- isolated slab with 2 metal-atom layers built from bulk ferroelectric Pca21 ZrO₂ in the (111) orientation, polar axis c, with 4 H2O taken up on each face and 1 × (H⁺ taken off on the positive face and H⁺ added on the negative face) per 46 Å² cell: r2SCAN+rVV10 (remark: not checked against measurements; some molecules are loosely bound and turn easily; sensitive to the arrangement of H) vacuum level offset ΔE_vac (positive polar face minus negative polar face) 0.65 eV, change in ionization potential relative to the bare film (from the bulk VBM, averaged over both surfaces) -1.38 eV
- isolated slab with 6 metal-atom layers built from bulk ferroelectric Pca21 Hf₀.₅Zr₀.₅O₂ in the (001) orientation, polar axis c, Hf and Zr in alternate planes, in-plane lattice relaxed, with areas as cut, with 1 × (OH⁻ added on the positive face and H⁺ added on the negative face) per 26 Å² cell: r2SCAN+rVV10 (remark: not checked against measurements; sensitive to the arrangement of H) vacuum level offset ΔE_vac (positive polar face minus negative polar face) 0.18 eV
- isolated slab with 2 metal-atom layers built from bulk ferroelectric Pca21 HfO₂ in the (111) orientation, polar axis c, with 4 H2O taken up on each face and 1 × (H⁺ taken off on the positive face and H⁺ added on the negative face) per 45 Å² cell: r2SCAN on r2SCAN+rVV10 geometries (remark: not checked against measurements; some molecules are loosely bound and turn easily; sensitive to the arrangement of H) vacuum level offset ΔE_vac (positive polar face minus negative polar face) 1.02 eV
- (0001) slab in vacuum with 2 cation layers cleaved from bulk wurtzite ZnO (space group P6_3mc), 2×2 cell, with 2 × (F⁻ added on the positive face and H⁺ added on the negative face) per 36 Å² cell: LDA on r2SCAN+rVV10 geometries (remark: not checked against measurements; sensitive to the arrangement of H) vacuum level offset ΔE_vac (positive polar face minus negative polar face) 1.77 eV
- a free-standing (0001) film of 2 cation layers cut from wurtzite (P63mc) AlN, 2×2 cell, with 3 × (OH⁻ added on the positive face and H⁺ added on the negative face) per 33 Å² cell, faces named by its polarization as cut: LDA on r2SCAN+rVV10 geometries (remark: not checked against measurements; the film left that phase as it relaxed, and what it became depends on the search; the phase may yet survive in DFT; sensitive to the arrangement of H) vacuum level offset ΔE_vac (positive polar face minus negative polar face) 0.61 eV